First-principles data

iridium dioxide in P42/mnm, No. 136, rutile structure, uniaxial tensile stress along [001]
functional: r2SCAN
remark: run without spin, though a magnetic state lies lower at the highest stress
lowest phonon frequency (over a small supercell's wavevectors without the translations, negative if imaginary, at 10% tensile strain): 2.74 THz
lowest phonon frequency (over a small supercell's wavevectors without the translations, negative if imaginary, at 12.5% tensile strain): 2.19 THz

gas-phase reaction SiHCl2F + HF → SiHClF2 + HCl
functional: ωB97X-D3(BJ)
Si-F distance (new bond in the first product): 1.58 Å
Si-F Mayer bond order (new bond in the first product): 1.15
Hirshfeld charge on the Si in the first product: 0.52 e
H-Cl distance (new bond in the second product): 1.28 Å
H-Cl Mayer bond order (new bond in the second product): 0.99

tungsten monocarbide in P-6m2, No. 187, B at a vacancy trap on the C sublattice, 6 W and 2 C around B, counting C vacancy formation relative to pure C, B chemical potential set by its α-rhombohedral phase
functional: PBEsol on rescaled r2SCAN geometries
remark: not checked against measurements
solution energy (without zero-point energy): 0.73 eV

aluminium oxide in R-3c, No. 167, decohesion between adjacent (10-14) planes, corundum-type structure, a cut that shares one atomic plane's atoms between the two sides, with O outermost on both sides
functional: r2SCAN
remark: not checked against measurements; this cut was chosen for its relaxed work, and a flat one may break fewer bonds
rigid work of separation (both faces together, unrelaxed): 6.86 J/m²
peak traction (in rigid separation): 46.4 GPa
opening at the peak traction: 0.49 Å
rigid work of separation per broken bond: 1.78 eV

reaction SiBr3Cl* → SiBr2Cl* + Br* on hexagonal MoSi2(10-11)
functional: non-spin-polarized r2SCAN+rVV10//rev-vdW-DF2
remark: the same calculation in rev-vdW-DF2 missed its lab check; these minima needn't be the lowest
forward barrier from the local minimum just before the transition state: 0.628 eV
reverse barrier from the local minimum just after the transition state: 1.709 eV

pristine Ir(111), band of the Ir-H stretch of IrH bonded to 9 Ir (one mode per cell) at the reacting site after the step GeH4 → GeH3* + H*, slab model with a cell area of 1.0 nm²
functional: r2SCAN+rVV10
remark: the product may have lower forms
mean length of the stretching bonds: 1.591 Å
Cartesian force constant between the bond's two atoms (along the bond): 16.5 eV/Å²

GaAs(110) surface carrying 17.7 adsorbed chlorine atoms per nm², with no adsorbates beforehand, in-plane supercell area: 1.35 nm2
functional: HSE06//r2SCAN+rVV10
remark: a rebuilt layer, which a real surface needn't reach; r2SCAN+rVV10 missed its lab check on level shifts
highest occupied level of the slab's upper half (relative to vacuum): -7.37 eV
lowest unoccupied level of the slab's upper half (relative to vacuum): -5.62 eV

amorphous In-Ga oxide (In:Ga = 1:5), O atom (bonded to 1 In and 2 Ga; 3.37 Å from the defect) at interstitial H (charge +1; as a hydroxyl; nearest metals Ga at 2.4 Å, Ga at 2.5 Å, Ga at 2.6 Å, Ga at 3.0 Å and Ga at 3.4 Å)
functional: LAK on r2SCAN geometries
remark: such values missed their lab check; a learned potential made the glass
quadrupole coupling C_Q of ¹⁷O: 6.08 MHz